Simulation summary

At the DFT (r2SCAN) level, the (001) AsHf4Sb3Ta8 surface (Cm) shows a specific surface energy of 1.26 J m-2.
At the DFT (r2SCAN) level, the (010) B2BeS4 surface (Pc) shows a specific surface energy of 0.45 J m-2.
According to DFT (r2SCAN), the (10-11) InPtSc surface (P-62m) has a specific surface energy of 1.30 J m-2.
At the DFT (r2SCAN) level, the (11-20) Bi2In2PbSn surface (P-6m2) shows a specific surface energy of 0.32 J m-2.
At the DFT (r2SCAN) level, the (110) BaHfTe3 surface (Pnma) shows a specific surface energy of 0.39 J m-2.
According to r2SCAN+rVV10, a (1-10) slab of (C2H6)(CH4)(HCl)2(PBrF2) (P1) (remark: perhaps lowered by a distortion) has a specific surface energy of 0.09 J m-2.
At the DFT (r2SCAN) level, the (211) B12Zr surface (Fm-3m) shows a specific surface energy of 3.02 J m-2.
At the DFT (r2SCAN) level, the (112) BeH2 surface (P41212) shows a specific surface energy of 0.57 J m-2.
According to DFT (r2SCAN), the (02-21) surface of ZrNb6 (R-3) has a specific surface energy of 2.23 J m-2.
According to DFT (r2SCAN), the (01-12) N2Nd3O surface (P-3m1) has a specific surface energy of 1.14 J m-2.
At the DFT (r2SCAN) level, the (11-24) As2MoTa surface (P-6m2) shows a specific surface energy of 1.79 J m-2.
At the r2SCAN+rVV10 level, the (001) surface of YScO2(O2) (Cm) (remark: may be polar) shows a specific surface energy of 1.68 J m-2.
At the DFT (r2SCAN) level, the (001) O9Ru2Sr5 surface (I4/mmm) shows a specific surface energy of 0.78 J m-2.
According to r2SCAN+rVV10, the (001) Se3Ta surface (P21/m) has a specific surface energy of 0.32 J m-2.
At the r2SCAN+rVV10 level, the (114) As2Ga3LiSe2 surface (P-4m2) shows a specific surface energy of 0.69 J m-2.
According to DFT-PBEsol, the (201) RuYZr surface (Pnma) has a specific surface energy of 1.45 J m-2.
According to r2SCAN+rVV10, the (101) Cu3GeS4 surface (I-42m) has a specific surface energy of 0.75 J m-2.
According to r2SCAN+rVV10, the (100) As3In5Se3 surface (Pmm2) has a specific surface energy of 0.60 J m-2.
At the r2SCAN+rVV10 level, the (001) surface of Ga3OBr5 (P-1) shows a specific surface energy of 0.11 J m-2.
According to DFT (r2SCAN), the (01-18) surface of Th4CSe3 (R-3m) has a specific surface energy of 0.84 J m-2.
At the DFT (r2SCAN) level, the (101) Al2Te4Zn surface (Pc) shows a specific surface energy of 0.40 J m-2.
At the r2SCAN+rVV10 level, the (210) surface of BiRhTe (P213) shows a specific surface energy of 1.18 J m-2.
According to r2SCAN+rVV10, the (100) AsRb3Te3 surface (C2/c) has a specific surface energy of 0.29 J m-2.
At the DFT (r2SCAN) level, the (100) BiRbSb surface (C2/m) shows a specific surface energy of 0.17 J m-2.